Simulation summary

## Ti2Fe3Si in P63/mmc
r²SCAN results
magnetic moment per atom: 0.67 μB per atom